At the DD-PBE0 on HSE06 geometries level, Ta substituting for Hf neighboring Mg substituting for Hf (Ta_{Hf}–Mg_{Hf}) in ordered Hf0.5Zr0.5O2 [Pc] (polar orthorhombic phase, Hf and Zr in alternate (001) planes, charge 0, spin 1/2, about C1 symmetry, nucleus: O with 1 Hf at 2.06 Å and 2 Zr at 2.06 to 2.17 Å, 2.82 Å from the atom with the most spin) shows an isotropic ¹⁷O hyperfine coupling a of -4.76 MHz, an axial ¹⁷O hyperfine coupling b (A∥ = a + 2b) of -3.96 MHz, a quadrupole coupling eQVzz/h of ¹⁷O of -1.18 MHz and a net spin on the atom (in its Voronoi cell) of 0.021 electrons.
At the HSE06 level, Ge on Zr's site next to a vacancy of O in monoclinic ZrO2 [P21/c] (charge -1, spin 1/2, on the O site with 3 Zr at a mean 2.09 Å, about C1 symmetry, nucleus: O with 3 Zr at 2.06 to 2.16 Å, 2.76 Å from the atom with the most spin) shows an isotropic ¹⁷O hyperfine coupling a of -11.7 MHz, an axial ¹⁷O hyperfine coupling b (A∥ = a + 2b) of -1.39 MHz, a quadrupole coupling eQVzz/h of ¹⁷O of -0.92 MHz, a field-gradient asymmetry η of 0.40, a net spin on the atom (in its Voronoi cell) of 0.017 electrons and a net s spin on the atom (in its PAW sphere) of 0.001 electrons.
According to DD-PBE0 on HSE06 geometries, interstitial Mo (Mo_{i}) in α-aluminum oxide (charge +2, spin 1, about S6 symmetry, nucleus: O with 4 Al at 1.81 to 1.98 Å, 4.47 Å from the atom with the most spin, mean of 6 alike) has an isotropic ¹⁷O hyperfine coupling a of -0.24 MHz, an axial ¹⁷O hyperfine coupling b (A∥ = a + 2b) of -0.16 MHz, a quadrupole coupling eQVzz/h of ¹⁷O of 2.23 MHz and a net spin on the atom (in its Voronoi cell) of 0.001 electrons.
According to PBEsol on HSE06 geometries, N substituting for O neighboring In substituting for Zn (N_{O}–In_{Zn}) in wurtzite zinc(II) oxide [P6_3mc] (charge +1, spin 1/2, about C1 symmetry, nucleus: O with 4 Zn at 1.96 to 2.05 Å, 3.19 Å from the atom with the most spin) has an isotropic ¹⁷O hyperfine coupling a of -3.55 MHz, an axial ¹⁷O hyperfine coupling b (A∥ = a + 2b) of -8.21 MHz, a quadrupole coupling eQVzz/h of ¹⁷O of -0.70 MHz and a net spin on the atom (in its Voronoi cell) of 0.049 electrons.
At the HSE06 level, Y substituting for Hf neighboring Lu substituting for Hf (Y_{Hf}–Lu_{Hf}) in monoclinic hafnia (charge -1, spin 1/2, about C1 symmetry, nucleus: O with 3 Hf at 2.05 to 2.16 Å, 2.65 Å from the atom with the most spin) (remark: this charge is never the stable one) shows an isotropic ¹⁷O hyperfine coupling a of -15.7 MHz, an axial ¹⁷O hyperfine coupling b (A∥ = a + 2b) of -14.3 MHz, a quadrupole coupling eQVzz/h of ¹⁷O of -1.57 MHz, a field-gradient asymmetry η of 0.71, a net spin on the atom (in its Voronoi cell) of 0.083 electrons and a net s spin on the atom (in its PAW sphere) of 0.003 electrons.
At the HSE06 level, Li substituting for Mg neighboring Li substituting for Mg (Li_{Mg}–Li_{Mg}) in periclase (magnesia) (charge -1, spin 1/2, about C2v symmetry, nucleus: O with 4 Mg at 2.04 to 2.06 Å and 2 Li at 2.10 to 2.11 Å, 3.12 Å from the atom with the most spin) (remark: HSE06, which gave the structure, may spread the hole too far) shows an isotropic ¹⁷O hyperfine coupling a of -7.49 MHz, an axial ¹⁷O hyperfine coupling b (A∥ = a + 2b) of -11.0 MHz, a quadrupole coupling eQVzz/h of ¹⁷O of -1.26 MHz, a field-gradient asymmetry η of 0.24, a net spin on the atom (in its Voronoi cell) of 0.066 electrons and a net s spin on the atom (in its PAW sphere) of 0.001 electrons.
At the r2SCAN on HSE06 geometries level, Sn substituting for Ga neighboring Li substituting for Ga (Sn_{Ga}–Li_{Ga}) in monoclinic gallium(III) oxide (charge 0, spin 1/2, on the Ga site with 6 O at a mean 2.00 Å and the Ga site with 6 O at a mean 2.00 Å, about C1 symmetry, nucleus: O with 2 Ga at 1.80 Å and 1 Li at 1.97 Å, 2.91 Å from the atom with the most spin) (remark: in a test radical the isotropic part was over 25% off the all-electron value) shows an isotropic ¹⁷O hyperfine coupling a of -13.9 MHz and an axial ¹⁷O hyperfine coupling b (A∥ = a + 2b) of -12.4 MHz.
At the HSE06 level, P substituting for Si neighboring F substituting for O (P_{Si}–F_{O}) in zircon (ZrSiO4) (charge -1, spin 1/2, about C1 symmetry, nucleus: O with 1 Si at 1.62 Å and 2 Zr at 2.21 to 2.24 Å, 5.65 Å from the atom with the most spin) (remark: this charge is never the stable one) shows an isotropic ¹⁷O hyperfine coupling a of -7.51 MHz, an axial ¹⁷O hyperfine coupling b (A∥ = a + 2b) of -0.54 MHz, a net spin on the atom (in its Voronoi cell) of 0.009 electrons, a net s spin on the atom (in its PAW sphere) of 0.001 electrons and a net p spin on the atom (in its PAW sphere) of 0.001 electrons.
According to HSE06, Cr substituting for In (Cr_{In}) in bixbyite indium(III) oxide (charge +2, spin 1/2, on the In site with 6 O at a mean 2.19 Å, about C2 symmetry, nucleus: O with 1 Cr at 1.73 Å and 2 In at 2.38 to 2.49 Å, 1.73 Å from the atom with the most spin, mean of 2 alike) has an isotropic ¹⁷O hyperfine coupling a of 7.71 MHz, an axial ¹⁷O hyperfine coupling b (A∥ = a + 2b) of -8.25 MHz, a quadrupole coupling eQVzz/h of ¹⁷O of -3.34 MHz, a field-gradient asymmetry η of 0.74, a net spin on the atom (in its Voronoi cell) of -0.093 electrons and a net s spin on the atom (in its PAW sphere) of -0.002 electrons.
At the r2SCAN on HSE06 geometries level, Zn substituting for La (Zn_{La}) in A-type lanthana (charge 0, spin 1/2, about Cs symmetry, nucleus: O with 5 La at 2.70 to 2.80 Å and 3 O at 2.97 to 3.11 Å, with the most spin) (remark: a lower, rearranged state exists; in a test radical the isotropic part was over 25% off the all-electron value) shows an isotropic ¹⁷O hyperfine coupling a of -86.0 MHz and an axial ¹⁷O hyperfine coupling b (A∥ = a + 2b) of -114 MHz.
At the PBEsol on HSE06 geometries level, interstitial H neighboring Ge substituting for Y (H_{i}–Ge_{Y}) in bixbyite yttria (charge +1, spin 1/2, on the Y site with 6 O at a mean 2.28 Å, about C1 symmetry, nucleus: O with 1 Ge at 1.85 Å and 3 Y at 2.33 to 2.54 Å, 1.85 Å from the atom with the most spin) (remark: this charge is never the stable one) shows an isotropic ¹⁷O hyperfine coupling a of -62.8 MHz, an axial ¹⁷O hyperfine coupling b (A∥ = a + 2b) of -18.9 MHz, a quadrupole coupling eQVzz/h of ¹⁷O of -4.64 MHz and a net spin on the atom (in its Voronoi cell) of 0.121 electrons.
At the PBEsol on HSE06 geometries level, C on O's site next to S on O's site in α-quartz SiO2 [P3221] (charge +1, spin 1/2, about C1 symmetry, nucleus: O with 2 Si at 1.58 to 1.63 Å, 3.98 Å from the atom with the most spin) shows an isotropic ¹⁷O hyperfine coupling a of -5.06 MHz, an axial ¹⁷O hyperfine coupling b (A∥ = a + 2b) of -2.61 MHz, a quadrupole coupling eQVzz/h of ¹⁷O of -5.07 MHz and a net spin on the atom (in its Voronoi cell) of 0.015 electrons.
At the r2SCAN on HSE06 geometries level, F on O's site next to Si on Ge's site in α-quartz GeO2 [P3121] (charge 0, spin 1/2, about C1 symmetry, nucleus: O with 1 Si at 1.62 Å and 1 Ge at 1.75 Å, 3.49 Å from the atom with the most spin) (remark: this charge is never the stable one; in a test radical the isotropic part was over 25% off the all-electron value) shows an isotropic ¹⁷O hyperfine coupling a of -8.26 MHz and an axial ¹⁷O hyperfine coupling b (A∥ = a + 2b) of -0.60 MHz.